Calculated properties

Within r²SCAN+D3(BJ), Ru4SeCl9Br2 [Pmm2] (far pair) is found to have a d_min(Se–Se) of 5.678 angstrom.
Within r2SCAN, Ir6Te15Se [P-1, no. 2] (dopants far apart) is found to have a d_min(Se–Se) of 5.321 angstrom.
In2Cs4SeCl9 [Cm, no. 8] (closely spaced dopants) was studied in r2SCAN, where its d_min(Se–Se) equals 2.409 angstrom.